amorphous gallium zinc oxide with an atomic Ga:Zn ratio of 1:2, metal atom (of those within 4 Å) whose 1s level changes most at interstitial H (charge +1) / LAK on r2SCAN geometries (remark: such values missed their lab check; a learned potential made the glass; most sites include a lasting rearrangement of the glass) / mean absolute ⁷¹Ga quadrupolar coupling constant C_Q over 10 sites where that atom is Ga: 16.2 MHz / min abs(C_Q) of ⁷¹Ga for 10 sites with Ga as that atom: 9.2 MHz / maximum absolute ⁷¹Ga quadrupolar coupling constant C_Q among 10 sites where that atom is Ga: 37.0 MHz / 1σ dispersion of the absolute quadrupole coupling constant C_Q of gallium-71 over 10 sites occupied by gallium: 8.4 MHz
Zn diffusion along the Σ11 (113)[1-10] symmetric tilt grain boundary in fcc Ir / r²SCAN (remark: this method missed its lab check) / segregation energy from the Ir lattice interior, most stable bulk site as reference (negative = stable segregation): -0.24 eV
OH adsorbed on the Mo(110) surface precovered with 4.5 × 10^14 N(CH3)2/cm², lateral cell area: 1.12 nm² / rev-vdW-DF2 / adsorbate net charge from Bader charge analysis: -0.64 e / adsorption-induced work function change: -0.17 eV / upper end of the adsorbate's harmonic vibrational spectrum: 3564 cm-1
vapor-phase conversion of B(CH3)3 and GeH4 into BH(CH3)2 and GeH3CH3 by exchange of ligands / ωB97M-V//ωB97X-D3(BJ) (remark: not checked against measurements) / reaction enthalpy ΔH_r (298 K): 25.5 kJ mol⁻¹ / Δ_rG(100 °C, 1 bar): 16.8 kJ mol⁻¹ / Δ_rG(200 °C, 1 bar): 13.9 kJ mol⁻¹ / Δ_rG(300 °C, 1 bar): 10.9 kJ mol⁻¹ / Δ_rG(400 °C, 1 bar): 7.8 kJ mol⁻¹
α-aluminium oxide (R-3c), Rh incorporated on the Al sublattice, charge +2, spin 1, about C1 symmetry, nucleus: Al with 6 O at 1.81 to 2.03 Å, 2.88 Å from the atom with the most spin / PBEsol on HSE06 geometries (remark: the isotropic part lacks core polarization) / a_iso(²⁷Al): 6.15 MHz / b(²⁷Al) = (A_∥ − A_iso)/2: 1.13 MHz
bare rutile TiO2(110), ligand transfer O* + Htfac → O-H* + tfac* (tfac = trifluoroacetylacetonate), which hands tfac to a top Ti atom (originally bonded to 5 O), 1.15 nm² cell / RPBE//r2SCAN+rVV10 (remark: not checked against measurements; sensitive to the slab's thickness) / E_ads of the reactant prior to reaction (more negative = stronger binding): 0.36 eV / energy change from the separated reactants to the product: -0.11 eV
3C-carborundum, Pt incorporated on the Si sublattice, 3C polytype, charge +1, spin 1/2, about C1 symmetry, nucleus: Pt with 4 C at 2.01 to 2.03 Å, part of the defect and with the most spin / DD-PBE0 on HSE06 geometries (remark: transition-metal guests' couplings missed their lab check; the orbital term is left out, and may be large) / axial hyperfine parameter b for platinum-195 (defined by A∥ = a + 2b): 315 MHz
hafnium(IV) silicate (I4_1/amd), defect pair of an O-site vacancy and Y incorporated on the Hf sublattice, most stable configuration of each charge state / HSE (remark: the pair may not be bound; the supercell may bias an open shell's anisotropy; not checked against measurements) / formation energy shift per percent of tensile biaxial (001) strain, q = -2, at E_F = E_V: -75 meV/% / minimum ∂E_form/∂ε over orientations, uniaxial tension along [100] with lateral relaxation, charge state -2, Fermi level at E_v: -73 meV/% / max. dE_f/dε over orientations (uniaxial stress ∥ [100], tensile ε > 0, q = -2, E_F = E_VBM): 2 meV/%
Ge–O scission in Ge(OH)3-OH by HF(aq), associative attack at 1 molar etchant, with 3 more water molecules included explicitly / ωB97M-V/SMD//B3LYP-D4 (remark: this method missed its lab check) / electronic energy change from the isolated reactants to the product complex: -46.1 kJ mol⁻¹
aluminium nitride, defect pair of O incorporated on the N sublattice and Li incorporated on the Al sublattice, charge +1, spin 1, about Cs symmetry, nucleus: N with 3 Al at 1.89 to 1.92 Å and 1 Li at 2.17 Å, with the most spin, mean of 2 alike / r2SCAN on HSE06 geometries / C_Q(¹⁴N): 5.10 MHz / local spin population from Voronoi analysis: 0.681 electrons
[Zn(C3H4N2)2(H2O)4]²⁺(aq) + C3H4N2(aq) ⇌ [Zn(C3H4N2)3(H2O)3]²⁺(aq) + H2O, ligand, in any protonation state: imidazole / LC-ωPBE-D3(BJ)/SMD//B3LYP-D4 with no outer waters (remark: the same calculation in ωB97M-V/SMD missed its lab check; the method's mean absolute error on like measurements is 10.4 log units) / decadic logarithm of the complexation constant at 25 °C: 3.8
decomposition of HCOOH* to HCOO* + H* on the (10-15) surface of ruthenium precovered with ethylbenzene at 1.8 molecules per square nanometer, 1.69 nm² cell, PhEt: ethylbenzene / r2SCAN+rVV10//rev-vdW-DF2 (remark: not checked against measurements; an adsorbed state may be short-lived) / surface reaction energy ΔE, each adsorbate in its own cell: -1.64 eV
gallium monoarsenide, Ni in an interstitial position, most stable configuration of each charge state / r²SCAN / lowest principal elastic dipole moment at charge 0 (positive sign: defect expands the lattice): 2.3 eV / intermediate eigenvalue of the elastic dipole tensor in charge state 0 (positive for lattice expansion): 2.3 eV / highest principal component of the elastic dipole tensor, P_max (charge state 0, positive for expansion of the host): 5.3 eV
loss of one H atom from adsorbed CH3C(O)2CHC(O)O to the Rh(100) surface, leaving CH3C(O)2CC(O)O* and H* / rev-vdW-DF2 (remark: this method missed its lab check) / activation energy from the adsorbed reactant: 0.92 eV
tetragonal perovskite barium titanium oxide, Nb incorporated on the Ba sublattice / r2SCAN with HSE06 band edges (remark: the perfect host is probably unstable at 0 K; a further charge may be stable) / highest stable charge state: 3 e
amorphous indium gallium oxide with an atomic In:Ga ratio of 2:1, In atom (bonded to 5 O and 1 H; to 6 O without the defect; 2.00 Å from the defect) at an O vacancy with one H 2.6 Å away (charge -1; as H on metal; the missing O was bonded to 3 In and 1 Ga; the metals nearest to the vacant site are In at 1.7 Å, Ga at 2.2 Å, In at 2.2 Å, Ga at 2.5 Å and Ga at 3.5 Å) / r²SCAN (remark: such values missed their lab check, which had only other elements; a learned potential made the glass; metals trap two of the electrons, and in HSE06 such forms are almost never as stable as charge +1) / ¹¹⁵In quadrupolar coupling constant C_Q: 259 MHz / η_Q: 0.22
luzonite AlAs4Ga3 (P-43m), Pb incorporated on the Ga sublattice, chemically ordered alloy / HSE (remark: spin-orbit coupling matters here, and is left out; a charge may not be stable; this method missed its lab check) / (1-/0) CTL above the VBM: 1.67 eV / (1-/0) CTL below the CBM: 0.01 eV
gallium(III) antimonide (F-43m), Cu_i at the 30° Sb-core Shockley partial, Burgers vector 1/6⟨112⟩, line along ⟨110⟩, glide plane (111), core structure: glide set, with its core atoms paired along the line, one defect per 17.3 Å of line / HSE06 on r2SCAN geometries (remark: the same calculation in r2SCAN missed its lab check in Si; includes the potential of a charged line, which depends on the cell; an electronic state is unsure) / defect–dislocation binding energy at midgap E_F, q = -1 at the core and q = +1 in the bulk, positive for attraction: 0.84 eV
AlMe2(OiPr) adsorbed on a free monolayer of WSe2, non-dissociative adsorption, θ = 0.66 nm⁻² / r2SCAN+rVV10 / Q_Bader(adsorbate), net: -0.01 e / vacuum level shift ΔE_vac due to adsorption: 0.09 eV
the reaction SiF3CH3* → SiF2CH3* + F* on Si-terminated Mo5Si3(110) / harmonic transition-state theory on RPBE//rev-vdW-DF2 / log10 of the reverse rate constant in s⁻¹ at 300 °C, per site at unit coverages: 3.7 / reactive sticking coefficient at 300 °C (log10): -16.0
SiMe3Cl adsorbed on Si(111), with one F on each top Si atom, non-dissociative adsorption, θ = 0.87 nm⁻² / HSE06-D3//r2SCAN+rVV10 (remark: not checked against measurements; an idealized termination) / adsorption energy, negative when adsorption is favourable: -0.31 eV
polar orthorhombic (Pca21) Hf0.5Zr0.5O2 with Ti on 12.5% of the cation sites, coherent with the (001) plane of the polar phase at 0% biaxial strain, in its own most stable orientation, one SQS supercell (Hf14Zr14Ti4O64) / r2SCAN+rVV10 (remark: not checked against measurements) / energy difference from the polar Pca2_1 film, E − E_film(Pca2_1): 0.0 meV per formula unit
Cu diffusion along the coincidence interface of Rh(111) with O-terminated α-quartz SiO2(0001), matched at 13:4 surface cells, rotated by 13.9°, SiO2 strained by -1.5% and -1.5% / r²SCAN (remark: this method missed its lab check; an idealized interface) / diffusion activation energy along [-101], including any defect formation: 1.40 eV / diffusion activation energy along [1-21], including any defect formation: 1.40 eV / change in diffusion activation energy from bulk to boundary (direction of lowest activation energy): -2.04 eV / Q_gb,min − Q_bulk + E_seg: -2.58 eV
fluorinated monoclinic HfO2(-111), with 18.3 F per nm², surface F atom (bonded to Hf; 0.5 Å below the adsorbate-free surface's top heavy atom) beside intact adsorbed ClF3, coverage 0.76 per nm² / HSE06 ΔSCF on r2SCAN+rVV10 geometries (remark: its lab check passed, but had no case like this; the surface is metastable, as it has a lower form; partly dissociated, with a bond stretched by over 18%; a bond of the surface opens) / F 1s core-level binding energy (CLBE, from the surface's pre-adsorption vacuum level, aligned to one measured peak): 691.17 eV
bare MgO(100), gain peak (mostly the antisymmetric deformation of CH3 bonded to N) in the infrared difference spectrum (after less before, reacting groups only, field normal to the surface, 20 cm-1 line width) of the step SiMe3(NMe2) → SiMe3* + NMe2*, 1.4 nm² cell / r2SCAN+rVV10 (remark: not checked against measurements; the product may have lower forms) / increase in I_IR per cell, reported as one line of the same peak amplitude: 2.4 km/mol
gallium mononitride, defect pair of a Ga-site vacancy and Fe incorporated on the Ga sublattice, spin magnetic moments of 6 and 5 μB in charge states -2 and -3, respectively, metastable in charge state -3 / HSE (remark: the spin is unsure; such values missed their lab check) / structural relaxation energy of the q = -2 state from the atomic positions of the q = -3 state: 0.55 eV / Huang–Rhys factor S for relaxation in charge state -2 from the geometry of charge state -3: 13 / effective phonon energy ħΩ in charge state -2, along the -2/-3 configuration coordinate: 36 meV / structural relaxation energy of the q = -3 state from the atomic positions of the q = -2 state: 0.65 eV / Huang–Rhys factor S for relaxation in charge state -3 from the geometry of charge state -2: 14 / effective phonon energy ħΩ in charge state -3, along the -2/-3 configuration coordinate: 40 meV
N on O's site in amorphous Ga-Zn oxide (Ga:Zn = 2:1) / HSE06 (relaxed in HSE06) (remark: a learned potential made the glass; not checked against measurements, and a related check on crystals missed) / σ(U) over sites: 0.51 eV
monoclinic zirconium oxide (P2_1/c), Ru incorporated on the Zr sublattice, charge -3, spin 1/2, about C1 symmetry, nucleus: Ru with 4 O at 1.98 to 2.13 Å and 2 Zr at 2.68 to 2.79 Å, part of the defect and with the most spin / r2SCAN on HSE06 geometries (remark: not checked against measurements; this charge is never the stable one) / e²Qq/h for ¹⁰¹Ru: 124 MHz
initially clean TiN(100) with 11.2/nm² of its N exchanged for O, recoil ejection of TiO from the surface, whole-group outward normal kick of TiO (shared ligands counted), surface bonds 4 Ti-O + 3 O-Ti, Ti depth 0.88 Å below the highest atom, 0.71 nm² cell at 0 K / RPBE on r2SCAN geometries (remark: not checked against measurements) / energy to remove a neutral TiO fragment to infinity without any relaxation: 7.62 eV
OH⁻-induced splitting of MoO2(OH)-OMoO2OH (MoO3 model cluster) at its Mo–O bond under aqueous conditions, hydrolytic pathway, 1 M etchant, 2 added explicit waters / B3LYP-D4/C-PCM (remark: this method missed its lab check; the metal has fewer neighbors than in many solids, so may react far more easily than its film; the metal may hold too few waters; ωB97M-V's barriers on metals are below measured ones; forms with a further bridge, which can be much lower, were left out) / Gibbs free energy increase at 25 °C between the two points that define the ωB97M-V barrier: 45.7 kJ mol⁻¹
the gas-phase protolysis Ni(CH2CHCH2)Cp + (CH3)3CNH2 → Ni((CH3)3CNH)Cp + CH3CHCH2 / r2SCAN-D4//ωB97X-D3(BJ) (remark: the same calculation in ωB97M-V missed its lab check on activation energies; the saddle lies below the separated products) / 298 K activation enthalpy for the singlet channel measured from the separated-reactant asymptote: 60.1 kJ mol⁻¹
gallium monophosphide, Ga antisite on the P site, charge +1, spin 3/2, about Td symmetry, nucleus: Ga with 4 Ga at 2.54 to 2.56 Å, part of the defect and with the most spin / HSE (remark: the ground state is unsure; the isotropic part lacks core polarization) / smallest-magnitude principal value of the ⁶⁹Ga hyperfine tensor: -130 MHz / intermediate-magnitude principal value of the ⁶⁹Ga hyperfine tensor: -130 MHz / largest-magnitude principal value of the ⁶⁹Ga hyperfine tensor: -130 MHz